DFT results

Q: What does HSE06 give for a neutral Cd antisite on the Ca site in CaH2CdO2Cl2 in P3m1 (supercell size: 32 atoms)?
A: The calculated largest energy gap near the Fermi level is 4.519 eV and the calculated gap between the highest occupied and lowest unoccupied levels is 4.519 eV.

Task: estimate the r2SCAN result for a neutral Ba vacancy in BaIrGa2 in P63/mmc (32-atom cell).
Answer: electronic density of states near the Fermi level (within about 0.4 eV) 0.573 states/eV per atom

Q: What does PBEsol give for Zn3AlGa4 in R-3m?
A: The cell volume per atom is 16.1 A^3/atom.

Task: estimate the MACE-MPA-0 (machine-learned potential) result for CoPtNi2Si5 in P3m1.
Answer: polycrystalline shear modulus in the Voigt-Reuss-Hill approximation 40.11 GPa, modulus of elasticity (Hill average) 111.1 GPa, elastic stiffness coefficient c11 221.1 GPa, elastic stiffness coefficient c12 150.0 GPa, elastic stiffness coefficient c13 124.8 GPa and elastic stiffness coefficient c33 211.2 GPa

Task: estimate the HSE06 result for Sc2Al3SiGe in Cm.
Answer: calculated band-gap energy 0.00 eV

Task: estimate the r2SCAN result for a (11-20)-oriented surface of CoPt2Ni2 in R3m (t_film = 7.9 Å).
Answer: total magnetic moment per atom 0.90 Bohr magnetons per atom

Q: What does SevenNet-0 (machine-learned potential) give for a Nb substitutional on Fe in FeCo2Ga in Fm-3m (1 out of 8)?
A: The energy of substitution is -0.11 eV.

Q: What does HSE06 give for Ag substituting for Hg (next to 2 Se and 2 Te) in Cd2Hg2Se3Te in P1 (1 in 8)?
A: The calculated largest energy gap near the Fermi level is 0.326 eV and the calculated gap between the highest occupied and lowest unoccupied levels is 0.000 eV.

Q: What does LDA give for the (10-10) surface of Mg3Y3Zn2Al in P-62m (19.7 Å film) (remark: doubtful: it includes the strain energy of another functional's geometry)?
A: The surface energy is 1.38 J m-2.

Q: What does r2SCAN give for FeP in C2/m?
A: The electronic density of states near the Fermi level (within about 0.4 eV) is 0.577 states/eV per atom, the polycrystalline shear modulus in the Voigt-Reuss-Hill approximation is 96.32 GPa, the modulus of elasticity (Hill average) is 251.1 GPa, the ν_VRH is 0.303, the polycrystalline P-wave velocity is 7.311 km s⁻¹ and the transverse elastic wave velocity in the polycrystal is 3.885 km s⁻¹.

Q: What does GAM give for Ba2Ga3Si in P-6m2 (remark: doubtful: it includes the strain energy of another functional's geometry)?
A: The E_form is -0.17 eV atom⁻¹.

Task: estimate the r²SCAN+D3(BJ)-ATM result for a (010)-oriented surface of ordered LaP0.2As0.8 in Immm (t_film = 6.1 Å).
Answer: ionisation energy 3.72 eV